DFT results

crystal, system, theory, remark, result
Hf in place of one Ni atom 0.2 Å below the Al/Ni-terminated NiAl(110) surface, -, rev-vdW-DF2, "run without spin, though it may be magnetic", h_Hf above the clean-surface top atomic plane 0.45 angstrom; distance of Hf from the ideal lattice position 0.64 angstrom; nearest-neighbor Hf–Al distance 2.70 angstrom; nearest-neighbor Hf–Ni distance 2.87 angstrom; Bader charge on Hf 0.65 e; maximum displacement of the host atoms 0.22 angstrom
single substitutional Hf impurity in the surface plane of W(110), -, rev-vdW-DF2, -, h_Hf above the clean-surface top atomic plane 0.28 angstrom; distance of Hf from the ideal lattice position 0.28 angstrom; nearest-neighbor Hf–W distance 2.84 angstrom; Bader charge on Hf 1.02 e; maximum displacement of the host atoms 0.08 angstrom
Hf in place of one Al atom in the top plane of the Al/Ir-terminated IrAl(110) surface, -, rev-vdW-DF2, -, h_Hf above the clean-surface top atomic plane 0.08 angstrom; distance of Hf from the ideal lattice position 0.08 angstrom; nearest-neighbor Hf–Ir distance 2.70 angstrom; nearest-neighbor Hf–Al distance 2.99 angstrom; Bader charge on Hf 1.57 e; maximum displacement of the host atoms 0.11 angstrom
Hf_Al defect 4.7 Å below the Al(111) surface, -, rev-vdW-DF2, -, h_Hf above the clean-surface top atomic plane -4.76 angstrom; distance of Hf from the ideal lattice position 0.06 angstrom; nearest-neighbor Hf–Al distance 2.87 angstrom; Bader charge on Hf 0.58 e; maximum displacement of the host atoms 0.05 angstrom
single Hf_Mo defect on a site 4.0 Å under the stepped (321) surface of Mo, -, rev-vdW-DF2, -, h_Hf above the clean-surface top atomic plane -3.99 angstrom; distance of Hf from the ideal lattice position 0.02 angstrom; nearest-neighbor Hf–Mo distance 2.76 angstrom; Bader charge on Hf 1.01 e; maximum displacement of the host atoms 0.09 angstrom
substitutional Hf at the Mo site 1.2 Å below the Si-terminated (10-11) surface of hexagonal MoSi2, -, rev-vdW-DF2, -, h_Hf above the clean-surface top atomic plane -0.91 angstrom; distance of Hf from the ideal lattice position 0.30 angstrom; nearest-neighbor Hf–Si distance 2.64 angstrom; Bader charge on Hf 1.29 e; maximum displacement of the host atoms 0.23 angstrom
single substitutional Hf impurity in the surface plane of Ti(0001), -, rev-vdW-DF2, "magnetic, but relaxed without spin", h_Hf above the clean-surface top atomic plane 0.33 angstrom; distance of Hf from the ideal lattice position 0.33 angstrom; nearest-neighbor Hf–Ti distance 2.94 angstrom; Bader charge on Hf -0.35 e; maximum displacement of the host atoms 0.06 angstrom
single Hf-for-Ni substitution (site depth 3.8 Å) in Ni-terminated δ-Ni2Si(100), axis convention b < a < c, rev-vdW-DF2, "a whole plane shifted sideways, so it may depend on the slab's size", h_Hf above the clean-surface top atomic plane -3.39 angstrom; distance of Hf from the ideal lattice position 0.38 angstrom; nearest-neighbor Hf–Si distance 2.57 angstrom; nearest-neighbor Hf–Ni distance 2.60 angstrom; Bader charge on Hf 1.35 e; maximum displacement of the host atoms 0.63 angstrom
Hf_Ta defect 4.0 Å beneath the Al-terminated (110) surface of Al3Ta, -, rev-vdW-DF2, -, h_Hf above the clean-surface top atomic plane -3.95 angstrom; distance of Hf from the ideal lattice position 0.02 angstrom; nearest-neighbor Hf–Al distance 2.74 angstrom; Bader charge on Hf 0.47 e; maximum displacement of the host atoms 0.07 angstrom